First-principles data

crystal & symmetry & theory & result \\
\hline
C6H15BrN3NaO3 & P31c & r²SCAN+rVV10 & stiffness coefficient c11 45.4 GPa; stiffness coefficient c12 16.6 GPa; stiffness coefficient c13 13.9 GPa; stiffness coefficient c33 33.4 GPa; stiffness coefficient c44 10.9 GPa; stiffness coefficient c15 -2.7 GPa \\
Sc3RuAg2 & P4/mmm & r²SCAN & stiffness coefficient c11 173 GPa; stiffness coefficient c12 71.2 GPa; stiffness coefficient c13 79.9 GPa; stiffness coefficient c33 130 GPa; stiffness coefficient c44 43.8 GPa; stiffness coefficient c66 41.5 GPa \\
BiMgVO5 & P21/c & r²SCAN & stiffness coefficient c11 126 GPa; stiffness coefficient c12 43.8 GPa; stiffness coefficient c13 48.5 GPa; stiffness coefficient c22 160 GPa; stiffness coefficient c23 60.1 GPa; stiffness coefficient c33 128 GPa \\
MgNiSnO4 & Imma, #74 & r²SCAN+U & stiffness coefficient c44 96.8 GPa; stiffness coefficient c55 80.7 GPa; stiffness coefficient c66 49.6 GPa \\
CsCl4 & P21/c, #14 & r²SCAN+rVV10 & stiffness coefficient c11 18.8 GPa; stiffness coefficient c12 10.5 GPa; stiffness coefficient c13 9.0 GPa; stiffness coefficient c22 23.5 GPa; stiffness coefficient c23 6.9 GPa; stiffness coefficient c33 17.8 GPa \\
Sr2InGe & P21/m, #11 & r²SCAN & stiffness coefficient c44 32.6 GPa; stiffness coefficient c55 19.8 GPa; stiffness coefficient c66 27.5 GPa; stiffness coefficient c15 -1.9 GPa; stiffness coefficient c25 1.0 GPa; stiffness coefficient c35 2.0 GPa \\
CaMo3(BO3)4 & C2, #5 & r²SCAN+U & stiffness coefficient c44 29.6 GPa; stiffness coefficient c55 61.7 GPa; stiffness coefficient c66 105 GPa; stiffness coefficient c15 -13.3 GPa; stiffness coefficient c25 -7.0 GPa; stiffness coefficient c35 -51.5 GPa \\
Ta2CoAl3 & P63/mmc, #194 & r²SCAN & stiffness coefficient c11 344 GPa; stiffness coefficient c12 95.0 GPa; stiffness coefficient c13 99.2 GPa; stiffness coefficient c33 341 GPa; stiffness coefficient c44 135 GPa \\
Sr2Bi2O5 & Pnma, #62 & r²SCAN & stiffness coefficient c11 62.6 GPa; stiffness coefficient c12 30.2 GPa; stiffness coefficient c13 22.0 GPa; stiffness coefficient c22 141 GPa; stiffness coefficient c23 36.2 GPa; stiffness coefficient c33 99.7 GPa \\
K2HgSnSe4 & I-42m & r²SCAN+rVV10 & stiffness coefficient c11 44.4 GPa; stiffness coefficient c12 14.6 GPa; stiffness coefficient c13 11.7 GPa; stiffness coefficient c33 71.4 GPa; stiffness coefficient c44 12.2 GPa; stiffness coefficient c66 13.8 GPa \\
HfCoAl5 & P4/mmm, #123 & r²SCAN & stiffness coefficient c11 256 GPa; stiffness coefficient c12 43.4 GPa; stiffness coefficient c13 63.6 GPa; stiffness coefficient c33 262 GPa; stiffness coefficient c44 77.0 GPa; stiffness coefficient c66 80.1 GPa \\
SrHfS3 & C2/m, #12 & r²SCAN & stiffness coefficient c44 36.3 GPa; stiffness coefficient c55 30.3 GPa; stiffness coefficient c66 32.4 GPa; stiffness coefficient c15 11.0 GPa; stiffness coefficient c25 7.5 GPa; stiffness coefficient c35 27.9 GPa \\
BiCuP2Se6 & R-3 & r²SCAN+rVV10 & stiffness coefficient c15 -6.1 GPa \\
Ca3Zn2As4 & C2/m, #12 & r²SCAN & stiffness coefficient c11 110 GPa; stiffness coefficient c12 26.5 GPa; stiffness coefficient c13 27.8 GPa; stiffness coefficient c22 110 GPa; stiffness coefficient c23 42.5 GPa; stiffness coefficient c33 102 GPa \\
YP5O14 & C2/c, #15 & r²SCAN & stiffness coefficient c44 38.1 GPa; stiffness coefficient c55 43.4 GPa; stiffness coefficient c66 44.2 GPa; stiffness coefficient c15 18.0 GPa; stiffness coefficient c25 -3.1 GPa; stiffness coefficient c35 14.4 GPa \\
AgGaSn2 & P4/mmm, #123 & r²SCAN & stiffness coefficient c11 74.5 GPa; stiffness coefficient c12 58.0 GPa; stiffness coefficient c13 49.2 GPa; stiffness coefficient c33 66.2 GPa; stiffness coefficient c44 11.3 GPa; stiffness coefficient c66 5.0 GPa \\
RbCuO2 & Cmcm & r²SCAN & stiffness coefficient c11 30.2 GPa; stiffness coefficient c12 28.8 GPa; stiffness coefficient c13 15.6 GPa; stiffness coefficient c22 70.0 GPa; stiffness coefficient c23 23.9 GPa; stiffness coefficient c33 183 GPa \\
Zr2AuIn & P4/mmm, #123 & r²SCAN & stiffness coefficient c11 146 GPa; stiffness coefficient c12 98.0 GPa; stiffness coefficient c13 99.7 GPa; stiffness coefficient c33 168 GPa; stiffness coefficient c44 79.1 GPa; stiffness coefficient c66 41.0 GPa \\
Rh2Al8Ge & C2/m, #12 & r²SCAN & stiffness coefficient c11 223 GPa; stiffness coefficient c12 90.5 GPa; stiffness coefficient c13 69.6 GPa; stiffness coefficient c22 154 GPa; stiffness coefficient c23 83.6 GPa; stiffness coefficient c33 251 GPa \\
Sr3Ag7Al2 & R-3m, #166 & r²SCAN & stiffness coefficient c11 63.7 GPa; stiffness coefficient c12 61.0 GPa; stiffness coefficient c13 47.2 GPa; stiffness coefficient c33 94.2 GPa; stiffness coefficient c44 21.4 GPa; stiffness coefficient c14 6.2 GPa \\
Ca2MnCrO6 & P-1, #2 & r²SCAN+U & stiffness coefficient c45 1.0 GPa; stiffness coefficient c46 0.6 GPa; stiffness coefficient c56 3.4 GPa \\
YPd4 & I4/m & r²SCAN & stiffness coefficient c16 -24.0 GPa \\
SrMgZn2Ga2 & P-3m1, #164 & r²SCAN & stiffness coefficient c11 134 GPa; stiffness coefficient c12 33.7 GPa; stiffness coefficient c13 23.0 GPa; stiffness coefficient c33 84.9 GPa; stiffness coefficient c44 24.2 GPa; stiffness coefficient c14 4.4 GPa \\
YFe2GeC & Cmcm, #63 & r²SCAN & stiffness coefficient c44 63.5 GPa; stiffness coefficient c55 110 GPa; stiffness coefficient c66 72.0 GPa \\
SrMg2Zn6 & Immm, #71 & r²SCAN & stiffness coefficient c44 28.6 GPa; stiffness coefficient c55 30.6 GPa; stiffness coefficient c66 35.7 GPa \\
NiPdZn6 & P4/mmm & r²SCAN & stiffness coefficient c11 158 GPa; stiffness coefficient c12 119 GPa; stiffness coefficient c13 123 GPa; stiffness coefficient c33 153 GPa; stiffness coefficient c44 73.6 GPa; stiffness coefficient c66 73.6 GPa \\
CoIr2Al4 & R-3m, #166 & r²SCAN & stiffness coefficient c11 297 GPa; stiffness coefficient c12 125 GPa; stiffness coefficient c13 108 GPa; stiffness coefficient c33 274 GPa; stiffness coefficient c44 69.4 GPa; stiffness coefficient c14 -5.2 GPa \\
Sc6AsSe2S3 & C2/m, #12 & r²SCAN & stiffness coefficient c11 162 GPa; stiffness coefficient c12 55.0 GPa; stiffness coefficient c13 67.4 GPa; stiffness coefficient c22 161 GPa; stiffness coefficient c23 69.3 GPa; stiffness coefficient c33 157 GPa \\
RbBi2Br7 & P-1 & r²SCAN+rVV10 & stiffness coefficient c45 -0.4 GPa; stiffness coefficient c46 -1.3 GPa; stiffness coefficient c56 2.1 GPa \\
C2H6ClCuSe & P21/c, #14 & r²SCAN+rVV10 & stiffness coefficient c44 11.8 GPa; stiffness coefficient c55 6.7 GPa; stiffness coefficient c66 8.3 GPa; stiffness coefficient c15 1.9 GPa; stiffness coefficient c25 0.2 GPa; stiffness coefficient c35 5.6 GPa \\
NiTaO4 & P2/c, #13 & r²SCAN+U & stiffness coefficient c46 -2.3 GPa \\
V12Pt3Al & Pmmm, #47 & r²SCAN & stiffness coefficient c44 96.7 GPa; stiffness coefficient c55 96.7 GPa; stiffness coefficient c66 87.0 GPa \\